Q: What does PBE+D3(BJ) give for a neutral Ti interstitial in beta-TiCl3 [P63/mcm] (24-atom cell) (remark: doubtful)?
A: The spin polarisation near the Fermi level is 61.11 %.

Task: estimate the DFT-PBE result for NiO [Fm-3m] (remark: not the ground state; doubtful).
Answer: spin polarisation near the Fermi level -24.83 % and highest spin magnetic moment among all atomic sites 1.506 μB
Experiment gives NiO (Fm-3m) an ordered moment of 2 μB (rock salt, for Ni).

Task: estimate the DFT-PBEsol result for a (001) surface slab of indium (In) (roughly 13 Å in thickness, outermost In sites occupied by Ti).
Answer: spin polarisation near the Fermi level 22.79 % and highest spin magnetic moment among all atomic sites 1.075 μB

Q: What does DFT-PBE give for the (110) face of FeCo<sub>4</sub> [I4/mmm, #139] (3.5 Å thick layer)?
A: The spin polarisation near the Fermi level is -74.01 % and the highest spin magnetic moment among all atomic sites is 2.882 μB.